{"compound": "tetragonal Hf2ON2", "space_group": "I4/mmm", "method": "DFT-r2SCAN", "mean phonon frequency (Hf) [cm-1]": 176, "mean phonon frequency (O) [cm-1]": 387, "mean phonon frequency (N) [cm-1]": 551}
{"compound": "monoclinic Ca2MgMoO6", "space_group": "P2_1/c", "method": "DFT-r2SCAN", "mean phonon frequency (Ca) [cm-1]": 206, "mean phonon frequency (Mg) [cm-1]": 335, "mean phonon frequency (Mo) [cm-1]": 270, "mean phonon frequency (O) [cm-1]": 428}